{"formula": "Co2NiPt9", "sg": "#123", "xc": "r²SCAN", "magnetisation [T]": 0.52, "spin polarisation at Fermi level [%]": -18}